Au11 Mg1 (Cmmm, No. 65) by r²SCAN → interband ε2 (3 eV) 8.7, interband ε2 (5 eV) 4.5
Bi2 C1 La4 (I4/mmm, No. 139) by r²SCAN+rVV10 → colour CIELAB (L*) 68, colour CIELAB (a*) -5, colour CIELAB (b*) 1, colour CIELAB (C*) 5
Ni4 Sb2 Sr1 (R-3m, No. 166) by r²SCAN → electrons per atom (filled shells, Ni 3d) 9.0, band centre from the Fermi level (filled shells, Ni 3d) -1.77 eV, electrons per atom (filled shells, Sb 5s) 1.6, band centre from the Fermi level (filled shells, Sb 5s) -10.30 eV, electrons per atom (filled shells, Sb 5p) 4.0, band centre from the Fermi level (filled shells, Sb 5p) -3.85 eV
Ac1 K3 Pu2 Te6 (C2/m, No. 12) by r²SCAN+rVV10 → nearest neighbours (Pu–Te) 3.17 Å, nearest neighbours (Ac–Te) 3.31 Å, nearest neighbours (K–Te) 3.44 Å
B2 Co1 Mn1 (Pmc2_1, No. 26) by r²SCAN → colour CIELAB (L*) 80, colour CIELAB (a*) 0.00, colour CIELAB (b*) 7, colour CIELAB (C*) 7
Mn1 Pd2 Ti1 (I4/mmm, No. 139) by r²SCAN → interband ε2 (0.5 eV) 75, interband ε2 (0.75 eV) 54, interband ε2 (1 eV) 41, interband ε2 (1.25 eV) 40, interband ε2 (1.5 eV) 26, interband ε2 (2 eV) 21
Ga1 Ho1 Pd1 (Pnma, No. 62) by r²SCAN → width of hyperbolic range 0.00 eV, mean interband ε2 from 800 to 2500 nm 42
Hg2(H4TeO6)(H6TeO6)·2H2O (P-1, No. 2) by r²SCAN+rVV10 → distance to the next valence band 0.36 eV